Calculated properties

Compound; Space group; Case; Method; Result
Nb₂Se; P4/nmm; (001) in-plane biaxial strain of +2%, no out-of-plane cell relaxation; rVV10; "density of electronic states g(E) within roughly 0.2 eV on either side of the Fermi level 0.656 states/eV per atom; strain energy Es 15.18 meV per atom; average in-plane stress (tensile positive) 5.900 GPa"
Hf₄AuGeC₂; P6̄m2; (0001) biaxial strain, ε = +3%; MVS; density of electronic states g(E) within roughly 0.2 eV on either side of the Fermi level 0.429 states/eV per atom